Simulation summary

We ran r2SCAN-D4//PBE0-D3(BJ) on the gas-phase reaction MoO2Cl2 + H2 → MoO2HCl + HCl (remark: not checked against measurements) and found that its reaction enthalpy at 298 K is 135.4 kJ/mol.

When the gas-phase reaction Si(NMe2)4 + H2O → Si(NMe2)3(OH) + HNMe2 is calculated with PBE0-D3(BJ) (remark: not checked against measurements), the reaction enthalpy at 298 K is -38.4 kJ/mol and the reaction entropy at 298 K and 1 bar is 46 J/(mol K).